## Ge₇Si [#115], -2.4% (001) biaxial strain, out-of-plane dimension fixed
r²SCAN results
average nearest-neighbor distance: 2.398 angstrom
smallest first-neighbour distance of silicon: 2.377 angstrom
first-shell Si bond distance (max.): 2.377 angstrom

## Ti₂GaAl₃ [#166], using the Hf₂GaAl₃ cell parameters
r²SCAN results
average nearest-neighbor distance: 2.757 angstrom
avg. NN distance at the Ti site (16 neighbors): 3.102 angstrom

## Cd₃SnSeTe₃ [#160], using the Mg₃SnSeTe₃ cell parameters
r²SCAN results
average nearest-neighbor distance: 2.953 angstrom
avg. NN distance at the Cd site (6 neighbors): 2.973 angstrom

## Ni5Si2 [C2/c], on the lattice of Pd5Si2
r²SCAN results
average nearest-neighbor distance: 2.335 angstrom
first-shell ⟨d⟩ at the Ni site: 2.562 angstrom

## Al₂Se₃S₂ [#8], using the Ga₂Se₃S₂ cell parameters
HSE06 results
average nearest-neighbor distance: 2.336 angstrom
avg. NN distance at the Al site (4 neighbors): 2.348 angstrom

## YCrRh₆ [#123], using the YCrPt₆ cell parameters
GGA-PBEsol results
average nearest-neighbor distance: 2.686 angstrom
avg. NN distance at the Rh site (12 neighbors): 2.808 angstrom

## BaSrAu2S2H2 [P4mm], on the lattice of BaSrAu2S2F2
r²SCAN results
average nearest-neighbor distance: 2.623 angstrom
avg. NN distance at the H site (8 neighbors): 2.760 angstrom

## rock-salt VN [Fm-3m], on the lattice of TiN
GGA-PBEsol results
average nearest-neighbor distance: 2.103 angstrom
avg. NN distance at the V site (6 neighbors): 2.103 angstrom

## VS₂, isolated sheet, using the TaS₂ cell parameters
GGA-PBEsol results
average nearest-neighbor distance: 2.374 angstrom
distance between the outermost atomic planes: 2.785 angstrom
avg. NN distance at the V site (6 neighbors): 2.374 angstrom

## Cu₂ZnGa₂S₅ [#8], +2.4% (010) biaxial strain, out-of-plane dimension fixed
r²SCAN results
average nearest-neighbor distance: 2.311 angstrom
smallest first-neighbour distance of gallium: 2.287 angstrom
first-shell Ga bond distance (max.): 2.362 angstrom

## LuNdO2 [R-3m], on the lattice of GdNdO2
GGA-PBEsol results
average nearest-neighbor distance: 2.378 angstrom
avg. NN distance at the Lu site (6 neighbors): 2.303 angstrom

## ZrSe₂ [#166], using the SnSe₂ cell parameters
r²SCAN+D3(BJ) results
average nearest-neighbor distance: 2.698 angstrom
avg. NN distance at the Zr site (6 neighbors): 2.698 angstrom